Computed values

[r2SCAN+rVV10] AlSbSe4 [No. 12], at 600 K (remark: metallic, and in good metals electrons carry most of the heat; the lattice part leaves out scattering by electrons, so may be too high): lattice thermal conductivity along the a axis = 0.69 W/mK, κph ∥ b = 4.6 W/mK, lattice thermal conductivity along [001] = 4.1 W/mK
[HSE06 with spin–orbit coupling] SiAsS3 [C2/m], holes: absolute Seebeck coefficient S(T = 300 K) at doping level N = 1e+18 cm⁻³ = 612 μV/K, absolute Seebeck coefficient S(T = 300 K) at doping level N = 1e+19 cm⁻³ = 415 μV/K, absolute Seebeck coefficient S(T = 300 K) at doping level N = 1e+20 cm⁻³ = 224 μV/K, absolute Seebeck coefficient S(T = 300 K) at doping level N = 1e+21 cm⁻³ = 66 μV/K
[r2SCAN] Ba3SrMg2Te2O12 [No. 160]: ε∞ = 3.68, ionic dielectric constant = 12.0, index of refraction (n) = 1.92, optical birefringence = 0.001, below-bandgap Fresnel reflectance = 0.099, clamped-ion polarisability = 29.8 Å³ per formula unit
[r2SCAN] chalcopyrite MgSnP2: per-axis rms displacement of Mg atoms from equilibrium at 0 K = 0.060 angstrom, per-axis rms displacement of Sn atoms from equilibrium at 0 K = 0.039 angstrom, per-axis rms displacement of P atoms from equilibrium at 0 K = 0.051 angstrom
[r2SCAN with spin–orbit coupling] Ba3Ag2Te4 [No. 12], negative charge carriers (e⁻): absolute Seebeck coefficient S(T = 300 K) at doping level N = 1e+18 cm⁻³ = -454 μV/K, absolute Seebeck coefficient S(T = 300 K) at doping level N = 1e+19 cm⁻³ = -262 μV/K, absolute Seebeck coefficient S(T = 300 K) at doping level N = 1e+20 cm⁻³ = -107 μV/K, absolute Seebeck coefficient S(T = 300 K) at doping level N = 1e+21 cm⁻³ = -25 μV/K
[HSE06 with spin–orbit coupling] Ba2ZnBiSb [Cmc21], electrons: absolute Seebeck coefficient S(T = 300 K) at doping level N = 1e+18 cm⁻³ = -207 μV/K, absolute Seebeck coefficient S(T = 300 K) at doping level N = 1e+19 cm⁻³ = -83 μV/K, absolute Seebeck coefficient S(T = 300 K) at doping level N = 1e+20 cm⁻³ = -60 μV/K
[r2SCAN+rVV10] cristobalite-like GeSe2 [No. 122], at 300 K: lattice thermal conductivity κL = 3.6 W/mK, lattice thermal conductivity κ_pure of isotopically pure material = 3.7 W/mK, κL at 100 nm grain size = 2.6 W/mK, thermal diffusivity of the lattice = 2.5 mm²/s, CV per unit volume = 1.44 MJ/(m³ K), heat-capacity-weighted mean anharmonic linewidth relative to frequency (%) = 0.89
[r2SCAN+rVV10 and PBEsol] Cs2Gd6N2Te7 [No. 12]: ε∞ = 7.80, ionic dielectric constant = 8.86, index of refraction (n) = 2.79, optical birefringence = 0.413, below-bandgap Fresnel reflectance = 0.223, clamped-ion polarisability = 93.6 Å³ per formula unit